Simulation summary

InGaZnO4 (amorphous, quench rate = 270 K/ps), O atom (bonded to 3 In and 1 Ga at 1.87 to 2.53 Å), defect-free, quenched sample 2
functional: r2SCAN
remark: such values missed their lab check; a learned potential made the glass
¹⁷O quadrupolar coupling constant C_Q: 3.08 MHz
asymmetry ηQ of the quadrupole coupling tensor: 0.39